Calculated properties

- Ti2V2C3 (100) surface (space group C2/m), top layer C, then Ti and, on the other side, top layer Ti, then V: DFT-r2SCAN average surface energy 3.56 J/m², isotropic part of the mean tensile surface stress -1.0 N/m
- K2Au2SnS4 (space group P-1), excess electron self-trapped as a small polaron: r2SCAN+rVV10 polaron stabilization energy 0.16 eV, level position below the CBM 0.88 eV, distortion energy E_dist 0.72 eV